DFT-HSE06 gives KAcMnWO$_6$ (Pc) a heat of formation of -2.50 eV/atom.
r2SCAN+rVV10 predicts that Ca$_2$Ir (Fd$\bar{3}$m) has a heat of formation of 0.00 eV/atom.
DFT-r2SCAN predicts that Pd12Cu3Sn4 (I-43d) has a heat of formation of -0.33 eV/atom.
DFT-r2SCAN predicts that Zr20Sb12N3I (P-31m) has a heat of formation of -0.96 eV/atom.
HSEsol gives Rb3Ca2NbO6 (C2/m) a heat of formation of -2.48 eV/atom.
DFT-r2SCAN gives Ac$_3$O$_4$ (P$\bar{3}$m1) a heat of formation of -3.41 eV/atom.
DFT-r2SCAN predicts that Pd$_3$PtB$_2$ (Pm) has a heat of formation of -0.30 eV/atom.
DFT-r2SCAN gives V$_5$Al$_{17}$ (I4/mmm) a heat of formation of -0.27 eV/atom.
DFT-r2SCAN gives Ba$_2$PdHfO$_6$ (Fm$\bar{3}$m) a heat of formation of -2.63 eV/atom.
DFT-r2SCAN predicts that Tl2SiO3 (P4/n) has a heat of formation of -1.88 eV/atom. In the lab, Tl2SiO3 (phase not stated) shows a formation enthalpy of -265 kcal/mol (298 K).
r2SCAN+rVV10 gives GeSe (P2$_1$3) a heat of formation of -0.18 eV/atom. When GeSe (Pnma) is measured, the formation enthalpy is -50.3 kJ/mol (298.15 K).
HSE06+D3 gives NdTiO$_2$N (P2$_1$2$_1$2$_1$) a heat of formation of -2.89 eV/atom.
r2SCAN+rVV10 gives KLiTlMgSbSe$_4$ (R3m) a heat of formation of -0.97 eV/atom.
r2SCAN+rVV10 gives In2SeS (P3m1) a heat of formation of -0.52 eV/atom.
DFT-r2SCAN predicts that Zn$_4$PS$_2$Cl (I$\bar{4}$2m) has a heat of formation of -0.82 eV/atom.
DFT-r2SCAN predicts that Fe$_3$As (Pm$\bar{3}$n) has a heat of formation of -0.03 eV/atom.